Compound	Space group	Case	Method	Remark	Result
Pb2LaTaO6	R-3, no. 148	-	r2SCAN	-	bulk modulus 104 GPa
Mg2Cu	P-3m1, no. 164	-	HSE06	-	near-Fermi-level density of states (DOS, window half-width ≈ 0.2 eV) 0.294 states/eV per atom
Cu2SnTe3	Imm2, no. 44	-	HSE06	doubtful	calculated band-gap energy 0.3 eV
Mg2Cd2ZnS5	Imm2	-	AK13	-	threshold energy for strong absorption (10 per micrometer) 4.539 eV; reflectance R at λ = 589 nm 12.17 %; optical constant n at 589 nm 2.072; k (589 nm) 0.000; optical constant n at 193 nm 2.127; k (193 nm) 1.045
La3Ag2NiSn3	P-62m, no. 189	-	MACE-MPA-0 (machine-learned potential)	-	isotropic shear modulus μ (Hill approximation) 26.81 GPa; Young's modulus E in the Hill approximation 70.22 GPa; elastic stiffness coefficient c11 90.38 GPa; elastic stiffness coefficient c12 43.23 GPa; elastic stiffness coefficient c13 50.02 GPa; elastic stiffness coefficient c33 86.37 GPa
Zr2MnIr2RhAl2	P-4m2, no. 115	-	PBEsol	-	enthalpy of formation -0.8 eV/atom
Mo3Co4Ni5	P4/mmm	-0.75% uniaxial strain along [110]	PET-OMat-S (machine-learned potential)	-	energy difference ΔE with respect to the unstrained lattice 0.545 meV/atom; σ (uniaxial, tension positive) -2.009 GPa
FeCo3	P-6m2	-	r2SCAN	-	magnetic moment 2.0 μ_B/atom